DFT results

Q: What does r²SCAN+U+rVV10 give for Mn2Rb3GeCl9 [No. 164]?
A: The effective mass of holes in the a–b plane is 0.94 m_e and the hole mass parallel to the c-axis is 6.5 m_e.

Task: estimate the r²SCAN+rVV10 result for MgCaTl2Br6 [No. 148].
Answer: effective mass of holes in the a–b plane 2.5 m_e and hole mass parallel to the c-axis 3.1 m_e

Q: What does r2SCAN give for Bi3SbO7 [P-1]?
A: The valence-band hole effective mass at an angle of 5° to the reciprocal axis a* is 2.5 m_e, the hole mass 4° off [01−1] is 3.3 m_e and the hole mass 5° off [011] is 5.2 m_e.

Task: estimate the r2SCAN result for AgH4F5 [No. 88].
Answer: hole mass parallel to the c-axis 14 m_e

Q: What does r²SCAN+rVV10 give for BiSrCsBr6 [No. 149]?
A: The effective mass of holes in the a–b plane is 10 m_e and the hole mass parallel to the c-axis is 9.4 m_e.

Task: estimate the r²SCAN+rVV10 result for C20H10O18Sm2 [No. 2].
Answer: mh* (2° from b) 4.6 m_e

Task: estimate the r2SCAN result for Pu3ThCs2O12 [No. 12].
Answer: hole mass parallel to the c-axis 9.2 m_e and b-axis hole mass mh,b 17 m_e

Task: estimate the r2SCAN result for HfPtLi4O6 [No. 5].
Answer: mh at 7° to [001] 2.5 m_e, valence-band hole effective mass at an angle of 7° to the reciprocal axis a* 3.4 m_e and b-axis hole mass mh,b 4.8 m_e

Task: estimate the r²SCAN+rVV10 result for C13H10N2O8 [P-1].
Answer: hole effective mass at 12° from the normal to the ac plane 12 m_e and hole mass 10° off [101] 27 m_e

Q: What does r²SCAN+U give for Ba2FeNbO6 (BFN) [No. 164]?
A: The effective mass of holes in the a–b plane is 4.3 m_e and the hole mass parallel to the c-axis is 3.4 m_e.

Q: What does r²SCAN+U give for AlFe3Li4O8 [No. 166]?
A: The effective mass of holes in the a–b plane is 2.3 m_e.

Task: estimate the r²SCAN+rVV10 result for Ca2BaS3 [No. 164].
Answer: effective mass of holes in the a–b plane 0.98 m_e and hole mass parallel to the c-axis 0.68 m_e

Q: What does r2SCAN give for Li2Sr4Si4ON8 [P4/mnc]?
A: The effective mass of holes in the a–b plane is 2.4 m_e and the hole mass parallel to the c-axis is 0.58 m_e.

Q: What does r2SCAN give for La2C3N6 [No. 12]?
A: The hole mass parallel to the c-axis is 1.3 m_e, the effective hole mass mh along the reciprocal axis a* is 16 m_e and the b-axis hole mass mh,b is 22 m_e.

Q: What does r2SCAN give for alpha-samarium metaborate?
A: The valence-band hole effective mass at an angle of 2° to the reciprocal axis a* is 1.2 m_e, the mh at 2° to [001] is 3.6 m_e and the b-axis hole mass mh,b is 5.8 m_e.

Q: What does r²SCAN+rVV10 give for C11H9AuCl3N [No. 2]?
A: The valence-band hole effective mass at an angle of 8° to the reciprocal axis a* is 9.2 m_e, the hole effective mass at 29° from the normal to the ac plane is 14 m_e and the mh at 10° to [001] is 34 m_e.

Q: What does r²SCAN+rVV10 give for MnCs2Se2 [No. 72]?
A: The hole mass parallel to the c-axis is 2.9 m_e and the hole eff. mass (a direction) is 6.3 m_e.

Q: What does r²SCAN+rVV10 give for C14H12O8Zn2 [I41/a]?
A: The effective mass of holes in the a–b plane is 5.3 m_e and the hole mass parallel to the c-axis is 2.9 m_e.

Task: estimate the r²SCAN+rVV10 result for YNaTe2 [No. 166].
Answer: effective mass of holes in the a–b plane 0.39 m_e and hole mass parallel to the c-axis 2.3 m_e

Task: estimate the r²SCAN+rVV10 result for TmDy2Na3Te6 [No. 12].
Answer: b-axis hole mass mh,b 0.36 m_e, hole eff. mass (a direction) 0.36 m_e and hole effective mass mh* normal to the (001) plane 2.5 m_e

Task: estimate the r2SCAN result for KTcS2O8 [No. 148].
Answer: effective mass of holes in the a–b plane 8.0 m_e

Q: What does r²SCAN+rVV10 give for TiTlNaCl6 [No. 149]?
A: The effective mass of holes in the a–b plane is 0.75 m_e and the hole mass parallel to the c-axis is 0.80 m_e.

Q: What does r2SCAN give for Cs3MgH5 [I4/mcm]?
A: The effective mass of holes in the a–b plane is 0.95 m_e and the hole mass parallel to the c-axis is 0.88 m_e.

Q: What does r²SCAN+U give for NiV2O10P2 [No. 14]?
A: The effective hole mass mh along the reciprocal axis a* is 30 m_e and the b-axis hole mass mh,b is 45 m_e.

Task: estimate the r2SCAN result for PdZn3Rb2F12 [No. 166].
Answer: effective mass of holes in the a–b plane 1.1 m_e

Task: estimate the r²SCAN+rVV10 result for NaCaRuCl6 [P-31c].
Answer: effective mass of holes in the a–b plane 11 m_e and hole mass parallel to the c-axis 28 m_e

Task: estimate the r2SCAN result for AlGaLa2O6 [No. 12].
Answer: b-axis hole mass mh,b 1.3 m_e, valence-band hole effective mass at an angle of 2° to the reciprocal axis a* 1.8 m_e and mh at 2° to [001] 2.2 m_e

Task: estimate the r2SCAN result for Ti(SO4)2 (titanium disulfate) [No. 146].
Answer: effective mass of holes in the a–b plane 31 m_e and hole mass parallel to the c-axis 14 m_e

Task: estimate the r2SCAN result for Y2SrSi2S8 [No. 9].
Answer: mh at 16° to [001] 3.7 m_e, b-axis hole mass mh,b 9.4 m_e and valence-band hole effective mass at an angle of 16° to the reciprocal axis a* 11 m_e

Q: What does r²SCAN+rVV10 give for C10H10Br2Cl4CuN2 [No. 15]?
A: The hole effective mass mh* at 3° from [100] is 15 m_e and the b-axis hole mass mh,b is 40 m_e.

Task: estimate the r²SCAN+rVV10 result for CuAsO4 [No. 12].
Answer: mh at 26° to the (001) plane normal 2.2 m_e, b-axis hole mass mh,b 3.1 m_e and hole mass 4° off [101] 4.8 m_e

Q: What does r2SCAN give for HgCuF4 [No. 140]?
A: The effective mass of holes in the a–b plane is 36 m_e.